DFT results

According to r2SCAN meta-GGA, trigonal CuZrS₂ (P3m1) has a mean imaginary relative permittivity ε″ due to interband transitions in the 800–2500 nm range of 3.6, a mean absorption cross section per unit volume of a small sphere in water at wavelengths from 700 to 1350 nm of 10.7 μm² per μm³ and a mean absorption cross section per unit volume of a small sphere in water at wavelengths from 400 to 700 nm of 11.9 μm² per μm³.

At the r2SCAN meta-GGA level, cubic ThRu₃C (Pm3̄m) shows a mean imaginary relative permittivity ε″ due to interband transitions in the 800–2500 nm range of 23.8, a mean absorption cross section per unit volume of a small sphere in water at wavelengths from 700 to 1350 nm of 6.4 μm² per μm³ and a mean absorption cross section per unit volume of a small sphere in water at wavelengths from 400 to 700 nm of 8.9 μm² per μm³.

At the r2SCAN meta-GGA level, cubic MgPtIn (F4̄3m) shows a mean imaginary relative permittivity ε″ due to interband transitions in the 800–2500 nm range of 25.9, a mean absorption cross section per unit volume of a small sphere in water at wavelengths from 700 to 1350 nm of 2.6 μm² per μm³ and a mean absorption cross section per unit volume of a small sphere in water at wavelengths from 400 to 700 nm of 31.2 μm² per μm³.

At the r2SCAN meta-GGA level, tetragonal K₃SrNiGe (P4/nmm) shows a mean imaginary relative permittivity ε″ due to interband transitions in the 800–2500 nm range of 11.3, a mean absorption cross section per unit volume of a small sphere in water at wavelengths from 700 to 1350 nm of 17.7 μm² per μm³ and a mean absorption cross section per unit volume of a small sphere in water at wavelengths from 400 to 700 nm of 68.6 μm² per μm³.

According to r2SCAN meta-GGA, ThAu2Ge2 (I4/mmm) has a mean imaginary relative permittivity ε″ due to interband transitions in the 800–2500 nm range of 34.7, a mean absorption cross section per unit volume of a small sphere in water at wavelengths from 700 to 1350 nm of 4.8 μm² per μm³ and a mean absorption cross section per unit volume of a small sphere in water at wavelengths from 400 to 700 nm of 13.4 μm² per μm³.

According to r2SCAN meta-GGA, rhombohedral ZnAl (R3̄m) has a mean imaginary relative permittivity ε″ due to interband transitions in the 800–2500 nm range of 120.4, a mean absorption cross section per unit volume of a small sphere in water at wavelengths from 700 to 1350 nm of 0.9 μm² per μm³ and a mean absorption cross section per unit volume of a small sphere in water at wavelengths from 400 to 700 nm of 3.4 μm² per μm³.

At the r2SCAN meta-GGA level, CaHf2SeS3 (Pm) shows a mean imaginary relative permittivity ε″ due to interband transitions in the 800–2500 nm range of 2.1, a mean absorption cross section per unit volume of a small sphere in water at wavelengths from 700 to 1350 nm of 22.5 μm² per μm³ and a mean absorption cross section per unit volume of a small sphere in water at wavelengths from 400 to 700 nm of 9.8 μm² per μm³.